1. ordered Ga0.125Al0.875N [Cm], Zn replacing Al (ZnAl), ordered-alloy cell, site 2a, N coordination number 4, mean interatomic distance to these N atoms 1.90 Å: r2SCAN meta-GGA Bader charge on Zn for defect charge state q = -1 1.09 e
2. fluorinated wurtzite ZnO (10-10) surface with an F coverage of 11.9 nm⁻², top Zn atom (originally bonded to 4 F and 1 O) carrying 1 NH3, 1.34 nm² supercell: r2SCAN+rVV10 (remark: the surface is metastable, as it has a lower form) Bader charge q of the zinc atom 1.43 e, sum of the Bader charges of the ligands 0.14 e, outward relaxation of the Zn atom 0.23 angstrom, length of the shortest bond between Zn and a surface atom 1.98 angstrom, number of surface bonds retained by the Zn atom 4